Simulation summary

NaCd2AlTe4 (space group Pmn21)
functional: r²SCAN+rVV10
calculated energy gap: 1.81 eV

LuTi2B4C (space group R-3m)
functional: r2SCAN meta-GGA
r2SCAN electron-phonon resistivity at room temperature in the lowest-resistivity direction: 9.21 μΩ-cm
ρ_max/ρ_min over crystal directions in r2SCAN: 1.24
ρph(77 K) from Ziman's formula with r2SCAN: 0.50 μΩ-cm
temperature coefficient of the phonon-limited resistivity at room temperature in r2SCAN: 0.529 % per K
τ_Drude(300 K): 24.7 fs
r2SCAN plasma frequency: 4.48 eV

2H-molybdenum(IV) selenide
functional: r²SCAN+D4
density: 6.76 g/cm³
ΔE vs. competing phases: -235 meV atom⁻¹
observed: density 6.9 g/cm³ (2H)

AgNi4F12 (space group Pnnn)
functional: r2SCAN meta-GGA
average volume per atom: 12.3 A^3/atom